Calculated properties

r2SCAN+rVV10//rev-vdW-DF2 predicts that ZrF4 on Al-terminated D0₂₃-ZrAl3(110) (remark: the same calculation in rev-vdW-DF2 missed its lab check on binding energies) has a harmonic free energy of adsorption at 10 Pa (200 °C) of -1.20 eV, a harmonic free energy of adsorption at 10 Pa (300 °C) of -0.93 eV and a harmonic free energy of adsorption at 10 Pa (400 °C) of -0.65 eV.

DFT-r2SCAN gives ZrN (Fm-3m) (under a constant hydrostatic tension of 2 GPa, in tension along [100], other stresses relaxed, stress and strain counted from the hydrostatic state) a true tensile stress (at 1% tensile strain) of 4.52 GPa, a true tensile stress (at 2.5% tensile strain) of 10.5 GPa, a true tensile stress (at 5% tensile strain) of 18.4 GPa and a true tensile stress (at 7.5% tensile strain) of 23.9 GPa.

vdW-DF2 gives PH3 on an otherwise clean Ru(10-10) surface (coverage 1.09 per nm², reacted: split into PH (on Ru) and 2 × H (on Ru), 2 P-H bonds opened) (remark: the same calculation in r2SCAN+rVV10 missed its lab check; other products may be lower) a reactive adsorption energy from the gas (negative if exothermic) of -2.27 eV.

r2SCAN + one-dimensional multiphonon theory with HSE06 coupling gives As on Ga's site in CuAu-I ordered InGaAs2 (P-4m2) (net spin 1 μB at charge +1 and 0 μB at charge 0) (remark: one charge would lose its carrier to a band; such values missed their lab check badly, and real capture can be far faster) a direct multiphonon capture cross-section at 300 K (electron capture at charge +1) of 3.9e-15 cm².

ωB97M-V/C-PCM//B3LYP-D4 predicts that the aqueous In–As oxidation reaction between H2O2 and the In(OH)2(H2O)–AsH2 molecular cluster model of InAs (1 M etchant, 6 extra explicit solvent waters, competing path to the lowest found, oxidation in multiple steps) (remark: this method missed its lab check; probably too high, as this functional overestimates saddles with a long O-O bond; the metal has fewer neighbors than in many solids, so may react far more easily than its film; the metal may hold too few waters; ωB97M-V's barriers on metals are below measured ones) has a Gibbs energy barrier at 25 °C (largest rise from the reactants or any minimum reached first) of 134.5 kJ/mol.

DFT-HSE06 gives V_O + 2 F near the m-HfO2(001)/a-SiO2 interface (located in the monoclinic-phase HfO2, 0.8 Å off interface #2) (remark: one site in one model; not checked against measurements) a binding energy (positive if bound) relative to 2 separate atoms of interstitial F 3.4 Å into the monoclinic HfO2 (Fermi level at the CBM of monoclinic HfO2) of 2.40 eV.

DFT-r2SCAN predicts that interstitially incorporated Na in amorphous Ru72B28 (largest-void insertion with ionic relaxation, mean of the per-site values) (remark: not checked against measurements; a learned potential made the glass) has a solution energy (against bulk Na) of 2.62 eV.

r2SCAN+rVV10//rev-vdW-DF2 predicts that the reaction HCl* → Cl* + H* on Si-terminated NbSi2(10-12) precovered with 13.7 F per nm² (1.53 nm² cell) (remark: the same calculation in rev-vdW-DF2 missed its lab check on clean surfaces' barriers; the surface itself rearranges; the layer rearranges into a higher form than its reference, and a lower one may exist; may include a further rebuilding of the surface; any barrier to entering the layer is left out) has an energy of the transition state relative to the gas-phase reactant of 0.06 eV.

DFT-r2SCAN predicts that Co at the Σ3 symmetric tilt boundary with (111) boundary plane and [1-10] tilt axis in fcc Ir (one solute per 0.77 nm² of boundary area) (remark: only its sign was checked against measurements) has a Rice-Wang change in the work of separation per solute atom (negative if embrittling) (solute at its most stable site on either fracture surface) of -0.18 eV and a change in the work of separation per area (solute at its most stable site on either fracture surface) of -0.04 J/m².

DFT-HSE06 predicts that a Si substitutional on Hf neighboring an Al substitutional on Zr (Si_Hf–Al_Zr) in HfZrO4 (Pc) (polar orthorhombic phase, Hf and Zr in alternate (001) planes, charge 0, spin 1/2, about C1 symmetry, nucleus: O with 1 Si at 1.79 Å, 1 Zr at 2.50 Å and 1 Hf at 2.74 Å, with the most spin) (remark: a lower, rearranged state exists) has a net p spin on the atom (in its PAW sphere) of 0.610 electrons.

DFT-HSE06 predicts that a Ru substitutional on Ge (Ru_Ge) in rutile GeO2 (charge +1, spin 3/2, about D2h symmetry, nucleus: O with 3 Ge at 1.87 to 1.92 Å, 4.41 Å from the atom with the most spin, mean of 8 alike) has an isotropic ¹⁷O hyperfine coupling a of -0.29 MHz, an axial ¹⁷O hyperfine coupling b (A∥ = a + 2b) of -0.28 MHz, a quadrupole coupling eQVzz/h of ¹⁷O of 7.97 MHz, a field-gradient asymmetry η of 0.06, a net spin on the atom (in its Voronoi cell) of 0.003 electrons and a net p spin on the atom (in its PAW sphere) of 0.003 electrons.

LDA on r2SCAN+rVV10 geometries predicts that a shorted FeCAP made of (001)-oriented Pca21 Hf0.5Zr0.5O2 and Mo(110) electrodes (8 cation planes thick, ordered alloy, bcc Mo strained to fit the film, abrupt single-domain model, polarization counted from cubic fluorite, with Ta in place of all the outermost cations and 1/2 O added for each outermost cation at its top interface) (remark: not checked against measurements; such voltages were far off in lab checks, mostly with the wrong sign) has a built-in voltage (top electron barrier minus bottom, at zero displacement field) of 0.26 V.

PBEsol ΔSCF on r2SCAN+rVV10 geometries gives a surface O atom (bonded to 2 Hf, and to Ta of the adsorbate; 0.1 Å above the adsorbate-free surface's top heavy atom) beside intact adsorbed Ta(NMe2)5 on bare monoclinic HfO2(-111) (coverage 0.76 per nm²) (remark: its lab check passed, but had no case like this; partly dissociated, with a bond stretched by over 18%) a core-level O 1s binding energy (from the vacuum level of the adsorbate-free surface, calibrated to one measured line) of 535.36 eV and a core-level O 1s binding-energy shift (relative to the substrate's own line) of -0.29 eV.

DFT-r2SCAN gives an O atom (bonded to 1 In, 1 Ga and 2 Zn; to 1 In, 1 Ga and 1 Zn without the defect; 3.55 Å from the defect) at an O vacancy with one H 3.5 Å away (charge -1; as H on metal; the missing O was bonded to 2 In and 1 Ga; the metals nearest to the vacant site are In at 1.7 Å, In at 1.8 Å, In at 2.1 Å, In at 3.0 Å and In at 3.6 Å) in amorphous multicomponent oxide with In, Ga and Zn cations in a mole ratio of 4:1:1 (remark: not checked against measurements; a learned potential made the glass; it may ionize in a larger cell; metals trap two of the electrons, and in HSE06 such forms are almost never as stable as charge +1; without the cell's charged background, about 0.2 eV higher per unit of positive charge; with the core hole its sign may differ) an initial-state O 1s binding-energy shift (relative to its element's mean in the defect-free film) of 0.19 eV and an initial-state O 1s binding-energy shift (relative to the same atom without the defect) of -0.10 eV.

G0W0@ωB97X-D3(BJ)//ωB97X-D3(BJ) gives gaseous Ge(OEt)2 (name: diethoxogermanium) (remark: not checked against measurements) a binding energy of occupied level 14 (counted from the highest, with levels of like energy grouped) of 20.4 eV, a binding energy of occupied level 15 (counted from the highest, with levels of like energy grouped) of 23.9 eV and a binding energy of occupied level 16 (counted from the highest, with levels of like energy grouped) of 30.3 eV.

HSE06 on r2SCAN geometries gives an O atom (bonded to 3 In and 1 Ga; 3.53 Å from the defect) at interstitial H (charge -1; as H on metal; nearest metals Ga at 1.5 Å, Ga at 2.6 Å, Ga at 2.9 Å, In at 2.9 Å and Ga at 3.0 Å) in non-crystalline In-Ga oxide of metal composition In:Ga = 1:1 (remark: such values missed their lab check; a learned potential made the glass; usually not the lowest form at this charge; includes a lasting rearrangement of the glass) a quadrupole coupling C_Q of ¹⁷O of 4.05 MHz.

DFT-r2SCAN gives Cl diffusion along the Σ5 (001) twist grain boundary in fcc Rh (remark: this method missed its lab check; may depend on the cell's width) an energy of the Cl interstitial or interstitialcy above the most stable state of Cl there of 1.08 eV.

HISS predicts that a Li substitutional on Al (Li_Al) in AlN (net spin moment: 3 μB for charge +1, 2 μB for charge 0, metastable defect configuration for charge 0) (remark: the spin is unsure) has a mass-weighted displacement ΔQ between the charge states (+1/0) of 1.35 amu^½ Å and a largest displacement of an atom between the charge states (+1/0) of 0.17 Å.

DFT-HSE06 predicts that an O substitutional on N neighboring an O substitutional on N (O_N–O_N) in hexagonal BN (at the measured lattice, charge -1, spin 1/2, about C1 symmetry, nucleus: B with 1 O at 1.41 Å, 1 N at 1.58 Å and 1 B at 1.63 Å, with the most spin) (remark: the sign means little, as η is near 1) has a quadrupole coupling eQVzz/h of ¹¹B of 2.28 MHz and a field-gradient asymmetry η of 0.93.

r2SCAN molecular dynamics gives one impact of a neutral 25 eV He atom on clean W(100) (at normal incidence, lateral offsets 1.63 Å from W at the top and 1.06 Å from W 1.5 Å down from the top, surface at 0 K) (remark: not checked against measurements; a longer run might end differently; the slab is thin for this impact; one trajectory, not a mean) a relaxed depth of the He that stays (below the host's highest atom, negative above it) of 8.4 Å, a distance from the He that stays to the nearest W atom (after relaxing) of 1.85 Å and a number of the slab's bonds left broken (between the atoms that remain, after relaxing) of 0.00.

HSE06 on r2SCAN geometries gives an O atom (bonded to 2 In and 2 Zn; to 2 In and 1 Zn without the defect; 2.75 Å from the defect) at an O vacancy holding two H (charge 0; as two H on metals; the missing O was bonded to 1 In, 1 Ga and 2 Zn; nearest metals In at 2.1 Å, Zn at 2.1 Å, Zn at 2.1 Å, Ga at 2.5 Å and Zn at 3.4 Å) in amorphous multicomponent oxide with In, Ga and Zn cations in a mole ratio of 1:1:2 (remark: such values missed their lab check; a learned potential made the glass) a quadrupole coupling C_Q of ¹⁷O of 3.71 MHz.

LC-ωPBE-D3(BJ)/SMD//B3LYP-D4 predicts that HF2⁻-mediated Zr–O bond scission in the ZrO2 model cluster Zr(OH)F2-OZr(OH)3 in water (3 added explicit waters, c(etchant) = 1 mol/L, via initial addition of the new group to the metal) (remark: this method missed its lab check; includes the metal's uptake of water; the metal may hold too few waters; forms with a further bridge, which can be much lower, were left out) has a Gibbs energy of the product complex relative to the separated reactants (25 °C) of -150.0 kJ/mol.

rev-vdW-DF2 gives the dissociation of adsorbed Ta(CH3)3(NH)Cl2 to adsorbed Ta(CH3)3Cl2 and NH on N-terminated ε-TaN(10-11) (remark: this method missed its lab check; no saddle, and the path may rise further) an energy of the proposed path's top above the adsorbed reactant of 1.93 eV.

G0W0@ωB97X-D3(BJ)//ωB97X-D3(BJ) gives gaseous Ge(NHMe)4 (name: tetrakis(methylamino)germane) a binding energy of occupied level 7 (counted from the highest, with levels of like energy grouped) of 13.8 eV, a binding energy of occupied level 8 (counted from the highest, with levels of like energy grouped) of 14.1 eV, a binding energy of occupied level 9 (counted from the highest, with levels of like energy grouped) of 14.6 eV, a binding energy of occupied level 10 (counted from the highest, with levels of like energy grouped) of 15.0 eV, a binding energy of occupied level 11 (counted from the highest, with levels of like energy grouped) of 15.4 eV and a binding energy of occupied level 12 (counted from the highest, with levels of like energy grouped) of 16.2 eV.

HISS predicts that a Co substitutional on Al (Co_Al) in rhombohedral LaAlO3 (spin state with total moment 3 μB for defect charge -1 and 2 μB for defect charge -2) (remark: such barriers missed their lab check, and real ones can be far lower) has a classical capture barrier from the configuration-coordinate curves (electron capture at charge -1) of 0.14 eV and a Marcus capture barrier (electron capture at charge -1) of 0.14 eV.

PBEsol on r2SCAN geometries predicts that a Mo substitutional on Rh (Mo_Rh) in orthorhombic RhSi (Pnma) (remark: not checked against measurements) has a solution energy (against bulk Mo and bulk Rh) of 1.92 eV.

DFT-HSE06 gives interstitial H near the interface of SiO2 on relaxed Si0.25Ge0.75(001) (1.2 Å into the amorphous SiO2 from interface 2, bonded to 1 Ge at charge +1, bonded to 1 Si at charge -1) (remark: one site in one model; its rebonding leaves an atom further out short of a bond; its depth differs with its charge) a net spin moment (charge state -1) of 0.00 μB, a length of the H atom's shortest bond, to Si (charge state -1) of 1.508 Å and an intrinsic atomic orbital (IAO) charge of the H atom (charge state -1) of -0.17 e.

HISS predicts that interstitial oxygen near the interface between amorphous Al2O3 and the underlying amorphous InGaZn4O7 (site in a-Al2O3 at 0.1 Å from interface no. 1, bound to 2 O in the +2 state and to 2 Al plus 3 Zn in the -2 state) (remark: one site in one model; shallow levels aren't counted; includes a wider rearrangement of the stack; the defect moves or rebonds away from this site) has a stable charge with the Fermi level at the VBM of amorphous InGaZn4O7 of 2 e and a stable charge with the Fermi level at the CBM of amorphous InGaZn4O7 of -2 e.

DFT-r2SCAN gives Ni on Ga's site in zinc-blende GaP (F-43m) (in its lowest form at each charge) (remark: not checked against measurements) a transition level above valence band (-1/-2) of 1.32 eV, a pressure coefficient of the transition level's height above the valence band (-1/-2) of -7 meV/GPa and a pressure coefficient of the transition level's depth below the conduction band (-1/-2) of -12 meV/GPa. In experiments on GaP (F-43m), the defect level above the valence band is 1.57 eV (for Ni, second acceptor level, Ni2+/Ni+, Ga site, optical).

DFT-r2SCAN gives substitutionally W-doped Zn2SnO4 (P4122) (25% of Sn sites, 3.1×10²¹ cm⁻³) (periodically doped with neutral impurities, r2SCAN cell parameters from before doping, excluding SOC) (remark: not checked against measurements; dopant states pin the Fermi level, so the carrier count is an estimate) a magnetic moment per dopant of 1.93 μB, a magnetic moment on W of 1.48 μB and a magnetic moment on W's neighbors of 0.08 μB.

HSE06+D3(BJ) gives an O vacancy near the interface of amorphous Al2O3 on monolayer MoS2 (within a-Al2O3, 4.4 Å beyond interface 1, first shell of 3 Al) (remark: one site in one model) a net spin moment (charge state 0) of 0.00 μB and a shortest distance across the vacancy, Al-Al (charge state 0) of 2.65 Å.

DFT-r2SCAN gives polar o-ZrO2 co-doped on the cation sublattice with La (3.12%) and V (3.12%) (unstressed, disorder represented by a single Zr30LaVO64 quasirandom cell) (remark: not checked against measurements) a Hill bulk modulus of 181 GPa and a Hill shear modulus of 90 GPa.